formula & functional & remark & ΔH$_{mix}$ relative to InSb (F$\bar{4}$3m) and GaSb (F$\bar{4}$3m) [meV per atom] \\
\hline
CuAu-ordered InGaSb$_{2}$ & hybrid DFT (HSE06) & doubtful: it includes the strain energy of another functional's geometry & 17.32 \\